* O6 Pt1 Ru1 Sr2 in C2/m: r²SCAN degree of transport spin polarisation 100 %
* Nb3 Si3 V2 in P6_3/mcm: r²SCAN small-sphere absorption in water over the 400–700 nm range 12 μm²/μm³, small-sphere absorption in water over the 700–1350 nm range 4.6 μm²/μm³
* Cs2CaSnBr6 in Fm-3m: r²SCAN+rVV10 average electron effective mass 0.51 m_0
* Au4 Cu1 Mn1 in P4/mmm: r²SCAN formation energy -0.15 eV atom⁻¹
* Si1 Ta1 V1 in P-62m: r²SCAN net magnetic moment μ 0.42 μ_B/atom
* C16H24CaN6O10S4 in P-1: r²SCAN+rVV10 electric field gradient V_zz at Ca 2.40 ×10²¹ V/m², η_Q(Ca) 0.79, magnitude of the Ca quadrupole coupling constant 2.36 MHz, max. NQR freq. (Ca) 0.473 MHz
* BaLaAg4 in Pmmm: r²SCAN occupation n_4d per Ag atom 9.8, silver 4d band centre (filled states only, Fermi level at zero) -5.00 eV
* Ca1 S3 Sn2 in I4/mmm: r²SCAN average electron effective mass 0.23 m_0
* Cu2 Y3 Zn4 in C2/m: r²SCAN interband imaginary permittivity ε″ at 3 eV 4.6, interband imaginary permittivity ε″ at 5 eV 8.2
* Cu4 K1 P2 Rb1 in I-4m2: r²SCAN + SOC spin-orbit-induced spin splitting in the valence band 0.00 meV, conduction-band spin splitting 0.00 meV
* carbon dioxide in Pa-3: r²SCAN+rVV10 bulk elastic modulus 13 GPa; vs experiment: bulk modulus 6.1 GPa (I)
* Be2 F8 K2 Sn1 in R-3m: r²SCAN hole effective mass m_h* in the (001) plane 3.7 m_0, effective hole mass along the crystallographic c axis 14 m_0
* C26H28N6O4S2 in P-1: r²SCAN+rVV10 occupation n_2p per C atom 2.7, carbon 2p band centre (filled states only, valence band top at zero) -4.88 eV, occupation n_1s per H atom 0.7, hydrogen 1s band centre (filled states only, valence band top at zero) -5.63 eV, occupation n_2p per O atom 4.7, oxygen 2p band centre (filled states only, valence band top at zero) -2.85 eV
* S1 Se2 Sn3 in P-3m1: r²SCAN+rVV10 small-sphere absorption in water over the 400–700 nm range 8.2 μm²/μm³, small-sphere absorption in water over the 700–1350 nm range 2.3 μm²/μm³
* La1 Pb2 S6 U1 in R3: r²SCAN+rVV10 theoretical band-gap energy 1.40 eV
* Y3GeO5(OH)3 in P21/m: r²SCAN m_e* (12° from [001]) 0.50 m_0, electron mass transverse to that direction 0.53 m_0
* neodymium orthoferrite in Pnma: HSE (remark: 4f levels left out) theoretical direct band gap 3.64 eV; vs experiment: optical gap 2.06 eV (orthorhombic)
* F6 Li1 Ru1 in R-3: r²SCAN shifted to the HSE06 gap energy at which direct absorption first reaches 1 per micrometre 3.76 eV, theoretical absorption onset relative to the band gap 0.13 eV, energy at which direct absorption first reaches 10 per micrometre 3.90 eV, α_dir(589 nm) 0.00 per μm, theoretical maximum power conversion efficiency of a 0.5 μm thick solar cell from direct absorption 0.4 %
* Nb1 Ti1 Zn1 in Fmm2: r²SCAN closest Nb–Nb contact distance 2.75 Å, closest Ti–Ti contact distance 2.75 Å, closest Zn–Zn contact distance 2.75 Å
* green phase BaDy2CuO5: HSE (remark: 4f levels left out) theoretical direct band gap 3.75 eV
* tricobalt boride in Pnma: r²SCAN occupation n_3d per Co atom 7.8, cobalt 3d band centre (filled states only, Fermi level at zero) -2.72 eV, occupation n_2p per B atom 2.8, boron 2p band centre (filled states only, Fermi level at zero) -4.92 eV
* Br6 Li1 Na1 Th1 in P-31c: r²SCAN+rVV10 atomic volume 30.8 Å³/atom
* Al3 La1 Zn2 in P6/mmm: r²SCAN interband imaginary permittivity ε″ at 0.5 eV 55, interband imaginary permittivity ε″ at 0.75 eV 42, interband imaginary permittivity ε″ at 1 eV 37, interband imaginary permittivity ε″ at 1.25 eV 41, interband imaginary permittivity ε″ at 1.5 eV 33, interband imaginary permittivity ε″ at 2 eV 23
* In1 Rh1 Sc4 Zn2 in R-3m: r²SCAN plasma energy 3.49 eV, r.m.s. Fermi speed 3.89 ×10⁵ m/s, ρλ 17.2 ×10⁻¹⁶ Ω m², ω_p,min 3.23 eV, largest intraband plasma frequency 3.61 eV, ρλ product along the best axis 16.2 ×10⁻¹⁶ Ω m²